When the reaction O-InMe2* + H → O-InMe(CH2)* + H2 (hydrogen abstraction by a radical; following O-H* + InMe3 → O-InMe2* + CH4; the grafted In is bonded to one O and one OH of the surface) on low-cristobalite SiO<sub>2</sub>(101) carrying 4.9 single (Q³) SiOH groups per 100 Å² (1.63 nm² cell) is calculated with r²SCAN+rVV10, the H-H distance at the transition state (a bond that the reaction forms) is 0.91 Å, the C-H distance at the transition state (a bond that the reaction breaks) is 1.39 Å and the lower bound on the transition state's imaginary frequency is 1070 cm-1.
When a Ga atom (neighbours O at 1.86, 1.90 and 1.90 Å; H at 1.54 Å; nearest metal Ga at 3.16 Å; 1.54 Å from the defect) at an O vacancy holding one H (charge -1; as H on metal; the missing O was bonded to 1 In and 2 Ga; nearest metals Ga at 1.5 Å, Zn at 1.6 Å, Zn at 2.3 Å, Ga at 2.5 Å and Ga at 3.0 Å) in am-InGaZnO<sub>4</sub> is calculated with HSE06 ΔSCF on r²SCAN geometries (remark: not checked against measurements; a learned potential made the glass; metals trap two of the electrons, and in HSE06 such forms are almost never as stable as charge +1; without the cell's charged background, about 0.2 eV higher per unit of positive charge), the core-level Ga 2p binding-energy shift (relative to its element's mean in the defect-free film) is 0.14 eV.